| Crystal | Space group | System | Method | Result | expt. |
|---|---|---|---|---|---|
| Pt-Au compound Pt₂Au | #164 | (101̄0) facet | RPBE | work function 5.4 eV | - |
| chalcopyrite silver indium disulfide | - | - | HSE06 | computed least direct gap 1.47 eV; computed band gap with spin-orbit coupling 1.47 eV | band gap = 1.9 eV (chalcopyrite, direct, at unspecified low temperature, electroreflectance), band gap = 1.9 eV (chalcopyrite, 298 K, low-temperature form) |
| cubic yttrium sesquioxide | - | - | derived from HSE06, and from the study of self-trapping (r2SCAN, with the carrier's self-interaction removed), with any spin-orbit correction | computed band gap, with any spin-orbit shift, less the depth of the self-trapped hole's level 4.12 eV | - |
| strontium tin oxide (Sr₄SnO₆) | #167 | (123̄2) facet | r²SCAN | surface energy 1.1 J/m² | - |
| Li-Rh-Ga compound Li₃Rh₂Ga₃ | #160 | - | r²SCAN | shear modulus 42 GPa; Young's modulus 111 GPa | - |
| Ca4B6O13 | I-43m | - | r²SCAN | net moment 0.0 μB per atom | - |
| zinc blende indium monoarsenide | - | - | r2SCAN+rVV10 | surface energy of the lowest termination of (001) 0.865 J/m² | - |
| kukharenkoite-(La) (Ba₂C₃FLaO₉) | - | - | r²SCAN | bulk modulus 71 GPa | - |